Simulation summary

r2SCAN meta-GGA predicts that TiAgAu (P4/nmm) has a λ_dip (reflectance) of 470 nm and a reflectance at the dip of 53 %.
r2SCAN meta-GGA predicts that LaScW2C3 (Cm) has a λ_dip (reflectance) of 500 nm and a reflectance at the dip of 38 %.
r2SCAN meta-GGA predicts that TiRh3Al2 (No. 123) has a λ_dip (reflectance) of 520 nm and a reflectance at the dip of 39 %.
r2SCAN meta-GGA gives BaRhAl (No. 62) a λ_dip (reflectance) of 700 nm and a reflectance at the dip of 51 %.
r2SCAN meta-GGA predicts that Ta13Nb3 (No. 38) has a λ_dip (reflectance) of 560 nm and a reflectance at the dip of 38 %.
r2SCAN meta-GGA gives Y2TiRh4P3 (No. 115) a λ_dip (reflectance) of 660 nm and a reflectance at the dip of 43 %.
r2SCAN meta-GGA gives YHf2N3 (Immm) a λ_dip (reflectance) of 420 nm and a reflectance at the dip of 3 %.
r2SCAN meta-GGA gives TiAgZn4 (No. 123) a λ_dip (reflectance) of 580 nm and a reflectance at the dip of 54 %.
r2SCAN+rVV10 predicts that La8Si3Te4S (R-3m) has a λ_dip (reflectance) of 560 nm and a reflectance at the dip of 29 %.
r2SCAN meta-GGA gives Mg3Ru2IrSn3 (No. 189) a λ_dip (reflectance) of 450 nm and a reflectance at the dip of 35 %.
r2SCAN meta-GGA gives NbIr2Cu (No. 139) a λ_dip (reflectance) of 610 nm and a reflectance at the dip of 52 %.
r2SCAN meta-GGA gives Hf2RuIr (P4/mmm) a λ_dip (reflectance) of 510 nm and a reflectance at the dip of 40 %.
r2SCAN meta-GGA gives La3Cu2Sn7 (No. 65) a λ_dip (reflectance) of 490 nm and a reflectance at the dip of 56 %.
r2SCAN meta-GGA gives BaScO3 (No. 221) a λ_dip (reflectance) of 520 nm and a reflectance at the dip of 1 %.
r2SCAN meta-GGA gives Sc5IrAg4 (No. 123) a λ_dip (reflectance) of 510 nm and a reflectance at the dip of 32 %.
r2SCAN meta-GGA predicts that Mg2Cu7Al12 (No. 174) has a λ_dip (reflectance) of 550 nm and a reflectance at the dip of 70 %.